{"formula": "Sr3Au4In4", "sg": "Immm, #71", "xc": "r²SCAN", "indium electric field gradient (V_zz) [×10²¹ V/m²]": 5.90, "EFG asymmetry (In)": 0.80, "In quadrupolar coupling magnitude [MHz]": 110, "max. NQR freq. (In) [MHz]": 17.4}
{"formula": "Co5Ni", "sg": "Cmmm, #65", "xc": "r²SCAN", "nickel electric field gradient (V_zz) [×10²¹ V/m²]": -1.16, "EFG asymmetry (Ni)": 0.22, "Ni quadrupolar coupling magnitude [MHz]": 4.53, "max. NQR freq. (Ni) [MHz]": 2.28}
{"formula": "Sr3CaHf4O12", "sg": "Pm, #6", "xc": "r²SCAN", "calcium electric field gradient (V_zz) [×10²¹ V/m²]": -2.69, "EFG asymmetry (Ca)": 0.02, "Ca quadrupolar coupling magnitude [MHz]": 2.65, "max. NQR freq. (Ca) [MHz]": 0.568}
{"formula": "Ba2AlTe3O12", "sg": "R-3m", "xc": "r²SCAN", "barium electric field gradient (V_zz) [×10²¹ V/m²]": -0.60, "EFG asymmetry (Ba)": 0.00, "Ba quadrupolar coupling magnitude [MHz]": 3.40, "max. NQR freq. (Ba) [MHz]": 1.70, "aluminum electric field gradient (V_zz) [×10²¹ V/m²]": 0.25, "EFG asymmetry (Al)": 0.00}